{"formula": "(100)-oriented La2Sc2BiSb surface", "sg": "#107", "case": "slab thickness = 4.5 Å", "xc": "DFT (r2SCAN)", "average distance from each atom to its closest neighbor [Å]": 3.107, "film thickness measured between the outermost atomic centers [Å]": 2.447, "closest atom–atom distance [Å]": 2.989}
{"formula": "Y3Rh2NiIn3", "sg": "#157", "case": "Lu_Y center, 1 of 9 replaced", "xc": "r²SCAN+rVV10", "substitution energy E_sub [eV]": 0.07}
{"formula": "SnSi5C6", "sg": "#115", "case": "neutral V_C center (site 2 of 3), 48-site supercell", "xc": "DFT (r2SCAN)", "remark": "doubtful", "total spin moment per cell [Bohr magnetons]": 0.275, "largest on-site spin moment [Bohr magnetons]": 0.021}
{"formula": "Pd2NiTe6", "sg": "#162", "case": "neutral V_Pd center, 27-atom supercell, elemental reference states", "xc": "DFT (PBEsol)", "defect formation enthalpy ΔH_f [eV]": 1.63}